Simulation summary

- monoclinic Rb6ICl5 in C2/m: r2SCAN+rVV10 distance between the nearest rubidium and chlorine atoms 3.18 Å, distance between the nearest rubidium and iodine atoms 3.51 Å
- tetragonal GaInBa2 in P4/mmm: DFT (r2SCAN) distance between the nearest barium and gallium atoms 3.58 Å, distance between the nearest barium and indium atoms 3.69 Å
- monoclinic TaCuBaSe4 in P2_1/m: r2SCAN+rVV10 distance between the nearest tantalum and selenium atoms 2.36 Å, distance between the nearest copper and selenium atoms 2.39 Å, distance between the nearest barium and selenium atoms 3.31 Å
- orthorhombic Ac3SbN2 in Cmcm: r2SCAN+rVV10 distance between the nearest actinium and nitrogen atoms 2.33 Å, distance between the nearest actinium and antimony atoms 3.76 Å
- orthorhombic SnZnK2 in Cmcm: DFT (r2SCAN) distance between the nearest zinc and tin atoms 2.59 Å, K–K nearest-neighbor distance 3.69 Å
- monoclinic Mn4P3 in C2/m: DFT (r2SCAN) distance between the nearest manganese and phosphorus atoms 2.29 Å
- Sr2AcPaN4 in P2/m: DFT (r2SCAN) distance between the nearest protactinium and nitrogen atoms 2.24 Å, distance between the nearest actinium and nitrogen atoms 2.64 Å, distance between the nearest strontium and nitrogen atoms 2.69 Å
- Rh2PtGa in P4/mmm: DFT (r2SCAN) distance between the nearest rhodium and gallium atoms 2.70 Å, distance between the nearest rhodium and platinum atoms 2.70 Å